Calculated properties

polar orthorhombic ZrO₂, Se on the O site, 4a site, nearest neighbours 3 Zr + 1 O, d_avg = 2.23 Å / r2SCAN (remark: this charge state isn't settled) / nearest-neighbour distance dNN of Se (neighbour: Zr), charge -2: 2.47 Å / distance of the Se atom from the lattice site, charge -2: 0.44 Å / nearest-neighbour distance dNN of Se (neighbour: Zr), charge -4: 2.47 Å / distance of the Se atom from the lattice site, charge -4: 0.44 Å